Calculated properties

BaGeSiS₄ (P2₁/m); r2SCAN+rVV10; rate of change of the band gap with pressure 25.7 meV/GPa; calculated band gap volume deformation potential -0.72 eV; calculated direct-gap volume deformation potential aV -1.03 eV; K 28.0 GPa
MoYN₃ (P2₁/m); r²SCAN; rate of change of the band gap with pressure -40.6 meV/GPa; calculated band gap volume deformation potential 3.80 eV; calculated direct-gap volume deformation potential aV 5.03 eV; K 93.6 GPa
C₁₂H₂₄N₁₀O₈Zn (P-1); r2SCAN+rVV10; rate of change of the band gap with pressure -61.5 meV/GPa; calculated band gap volume deformation potential 1.32 eV; calculated direct-gap volume deformation potential aV 1.21 eV; K 21.5 GPa
C₆H₄Cu₂N₂S₂ (Ama2); r2SCAN+rVV10; rate of change of the band gap with pressure -75.3 meV/GPa; calculated band gap volume deformation potential 2.83 eV; calculated direct-gap volume deformation potential aV 2.75 eV; K 37.6 GPa
TaTiFeO₆ (P4₂nm); r2SCAN+U; rate of change of the band gap with pressure 12.6 meV/GPa; calculated band gap volume deformation potential -2.83 eV; calculated direct-gap volume deformation potential aV -2.82 eV; logarithmic volume derivative of the magnetic moment 0.08; K 225 GPa
PdCsH (Cmcm); r2SCAN+rVV10; rate of change of the band gap with pressure 103 meV/GPa; calculated band gap volume deformation potential -2.00 eV; calculated direct-gap volume deformation potential aV -2.00 eV; K 19.4 GPa
Sr₆YRhB₆O₁₈ (R-3); r²SCAN; rate of change of the band gap with pressure 13.6 meV/GPa; calculated band gap volume deformation potential -1.23 eV; calculated direct-gap volume deformation potential aV -1.14 eV; K 90.1 GPa
ScCuSrTe₂Se (Cmcm); r2SCAN+rVV10; rate of change of the band gap with pressure -41.8 meV/GPa; calculated band gap volume deformation potential 2.22 eV; calculated direct-gap volume deformation potential aV 1.48 eV; K 53.0 GPa
SrCaAl2Si2N6 (P1); r²SCAN; rate of change of the band gap with pressure 2.0 meV/GPa; calculated band gap volume deformation potential -0.35 eV; calculated direct-gap volume deformation potential aV -0.35 eV; K 175 GPa
GaNiAg₂F₈ (P2/m); r2SCAN+U; rate of change of the band gap with pressure -3.1 meV/GPa; calculated band gap volume deformation potential 0.13 eV; calculated direct-gap volume deformation potential aV -1.47 eV; logarithmic volume derivative of the magnetic moment -0.01; K 40.8 GPa
CuYBaS₃ (Cmcm); r²SCAN; rate of change of the band gap with pressure -13.7 meV/GPa; calculated band gap volume deformation potential 0.79 eV; calculated direct-gap volume deformation potential aV -0.03 eV; K 58.0 GPa
RhY₆O₁₂ (R-3); r²SCAN; rate of change of the band gap with pressure -11.7 meV/GPa; calculated band gap volume deformation potential 1.80 eV; calculated direct-gap volume deformation potential aV 1.91 eV; logarithmic volume derivative of the magnetic moment 0.18; K 154 GPa